First-principles data

DFT (PBE) predicts that a 2D slab of Be3ZnSi4C4S4 (remark: doubtful) has a CBM depth below vacuum of 4.3 eV.

DFT (r2SCAN) gives a neutral interstitial carbon atom in hexagonal IrRhCu6 [#187] (calculated in a cell of 24 atoms) an electronic density of states near the Fermi level (within about 0.4 eV) of 0.587 states/eV per atom.

DFT (r2SCAN) gives a neutral O vacancy (next to 2 Mg and 4 Zn) in MgZnO2 [P4/mmm] (32-atom cell) an average nearest-neighbor outward relaxation at the defect site of -0.065 Å and a maximum atomic displacement in the host lattice of 0.146 Å.

DFT (PBE) gives the (001) surface of LiAlO2 [P41212] (4.7 Å film) (remark: doubtful: it includes the strain energy of another functional's geometry) a specific surface energy of 1.6 J/m².

DFT (PBE) predicts that a neutral nitrogen vacancy (site 1 of 6) in trigonal InGaAl4N6 [#156] (36 atoms per supercell, pure elements as reference) has an E_form of 1.3 eV.

DFT (PBEsol) predicts that the (100) monoclinic NiCu6 surface [#12] (12.4 Å slab) has a specific surface energy of 1.8 J/m².

PBE0@PBE predicts that the (11-20) trigonal GaAlN2 surface [#156] (7.9 Å slab) has a CBM depth below vacuum of 2.8 eV.

DFT (PBE) gives the (110) monoclinic Nb3Mo4 surface [#12] (8.7 Å slab) a vacuum work function of 4.1 eV.

DFT (PBEsol) gives the (110) surface of YSc2N3 [I4/mmm] (6.9 Å film) a specific surface energy of 1.1 J/m².

DFT (PBEsol) predicts that rhombohedral In2GaAlO6 [#148] has a total (electronic + ionic) dielectric constant of 23.

revPBE gives MgSiO3 [C2/m] (remark: doubtful: it includes the strain energy of another functional's geometry) an enthalpy of formation of -2.6 eV per atom. In the lab, MgSiO3 (enstatite, Pbca) shows a formation enthalpy of -1550 kJ/mol, or -3.2129 eV/atom (298 K).

SevenNet-l3i5 (machine-learned potential) gives Mg2CdZn3O6 [Cm] a VRH shear modulus G of 36.34 GPa, an aggregate Young's modulus Y (VRH) of 98.78 GPa, an ω_max(Γ) of the simulation cell of 549.9 cm⁻¹, an alloy formation enthalpy from the R3m parent compounds MgZnO2 and CdZnO2 of -5.231 meV atom⁻¹, an isotropic Poisson ratio (VRH) of 0.359 and a longitudinal sound velocity v_l (polycrystalline) of 5.859 km s⁻¹.

DFT (PBEsol) gives tantalum substituting for vanadium in monoclinic HfVMo2 [#10] (12.5% Ta-doped) a lattice parameter a of 2.850 Å, a lattice constant b of 4.324 Å, a c-axis length of 5.271 Å, a doped-site bond distance d_avg, averaged over the 14 nearest neighbours of 2.949 Å and a volume change per atom of 0.938 %.

DFT (r2SCAN) gives a 2D slab of Al5In3Ga4Te2Se10 (remark: doubtful: it includes the strain energy of another functional's geometry) a ΔE_mix vs. isostructural 2D In4Ga2TeSe5 and 2D Al4Ga2TeSe5 of -1.813 meV atom⁻¹.

DFT (PBEsol) gives the (100) orthorhombic Si3C2Ge surface [#44] (8.0 Å slab) a CBM depth below vacuum of 5.0 eV.

GFN1-xTB (tight binding) gives Ge5Si7 [P3m1] a compression modulus of 78 GPa.

rev-vdW-DF2 predicts that a sheet of pyrochroite H2MnO2 [P-3m1] (2 layers) (remark: not the ground state) has an energy of cleavage of 0.5 J/m².

DFT (r2SCAN) predicts that a neutral oxygen vacancy in rhombohedral Sc2CO [#166] (calculated in a cell of 28 atoms) has an electronic density of states near the Fermi level (within about 0.4 eV) of 0.143 states/eV per atom.

HSE06@PBE predicts that rhombohedral Sn4SeSO6 [#160] has a calculated VBM–CBM gap of 2.7 eV.

DFT (PBEsol) gives MnCoPdNi [Pmm2] a cell volume per atom of 12 Å^3/atom.

r2SCAN+rVV10 gives the (100) surface of Pb3Si2C [I-4m2] (6.2 Å film) a calculated VBM–CBM gap of 0.0 eV.

DFT-LDA gives triclinic Cd3Hg5Zn2Te10 [#1] (remark: doubtful: it includes the strain energy of another functional's geometry) an enthalpy of formation of -0.3 eV per atom.

rSCAN gives the (001) surface of orthorhombic SrSnO3 [Pnma] (11.6 Å film) a CBM depth below vacuum of 4.6 eV.

rigid-ion Morse (force field) predicts that Ba3Ti2SnO9 [Cmmm] has a cell volume per atom of 13 Å^3/atom.